DFT results

Task: estimate the HSE06 result for FrSrF3 (Pm-3m).
Answer: calculated bandgap energy 8.03 eV

Task: estimate the r2SCAN result for NiPt5Cu4Ga2 (C2/m) (under 4 GPa pressure).
Answer: maximum first-shell Ni–neighbour separation r_max 2.697 Å and change in cell volume -1.824 %

Q: What does SevenNet-0 (machine-learned potential) give for Ag3SeO4F (P-43m) (remark: without LO-TO splitting)?
A: The highest optical phonon frequency at Γ is 721 cm-1.

Task: estimate the rVV10 result for beta-InSe (P63/mmc) (+2% uniaxial strain along [1-100], other dimensions held).
Answer: lowest optical phonon frequency at Γ (imaginary shown as negative) 14.82 cm-1

Task: estimate the SCAN result for TaPtAl (F-43m) (under uniaxial strain of -2.4% in the [110] direction).
Answer: calculated bandgap energy 0.43 eV

Q: What does r2SCAN give for NbRh3Al2 (P4/mmm)?
A: The calculated bandgap energy is 0.00 eV.

Q: What does r2SCAN give for TaSi (Pnma) (under uniaxial strain of +0.5% in the [001] direction)?
A: The a is 6.397 Å, the lattice parameter b is 3.815 Å, the c-axis lattice parameter is 4.976 Å, the ρ is 11.43 g/cc, the avg. NN distance rNN is 2.499 Å and the smallest first-neighbour distance of tantalum is 2.585 Å.

Q: What does HISS give for TiRuAl2 (Fm-3m)?
A: The magnetic moment is 0.09 Bohr magnetons per atom.